We ran r2SCAN+rVV10 on the band of the antisymmetric C-H stretch of CH2 bonded to C and Si (mixed with the antisymmetric C-H stretch of CH2 bonded to two C; one mode per cell) at the reacting site after the step O-H* + Si(nPr)Cl3 → O-Si(nPr)Cl2* + HCl on amorphous SiO2 with 4.1 OH/nm² (cell area 1.5 nm²) (remark: one small patch, and a learned potential made the glass; the product may have lower forms) and found that its average length of the bonds undergoing the stretching vibration is 1.097 Å, its bond-parallel Cartesian force constant k_∥ between the two bonded atoms is 29.1 eV/Å² and its relative weight of the specified vibration in the band is 68 %.

We ran r2SCAN+rVV10 on the band of the Ge-Cl stretch of Cl bonded to Ge (one mode per cell) at the reacting site before the step H* + Cl* → HCl(g) (at neighbouring atoms of two dimers in one row (Si-H and Ge-Cl)) on otherwise clean Si(001)-2×1 (2.4 nm² cell) and found that its average length of the bonds undergoing the stretching vibration is 2.201 Å and its bond-parallel Cartesian force constant k_∥ between the two bonded atoms is 10.7 eV/Å².